InAl4P2As3 (R3m) | LAK | hole effective mass mh* harmonically averaged over directions: 0.336 m_0
ScTiN2 (P4/mmm), 22% unlike-species pairs, P4/mmm ordering | LAK | DOS within ~0.4 eV of EF: 0.269 states/eV per atom
TiSnSe4, 2D sheet, +1.5% in-plane biaxial strain | DFT-r2SCAN | DOS within ~0.2 eV of EF: 0.196 states/eV per atom | elastic strain energy: 4.569 meV atom⁻¹ | mean in-plane stress (σxx + σyy)/2 (negative in compression): 1.152 N/m
BeCl2 (Ibam), lattice parameters set to BeBr2 values | HSE06@PBE | calculated minimum vertical band gap: 7.860 eV